Simulation summary

At the hybrid DFT (HSE06) level, Cd(ClO4)2 in Pa-3, no. 205 shows a computed direct band gap of 5.28 eV, a volumetric mass density of 3.31 g/cm^3 and a formation energy with respect to competing phases of 232 meV/atom.

At the DFT (r2SCAN) level, ScHf3N5 in Cm, no. 8 shows a volumetric mass density of 9.39 g/cm^3, a formation energy with respect to competing phases of 4 meV/atom and an E_coh of 7.21 eV per atom.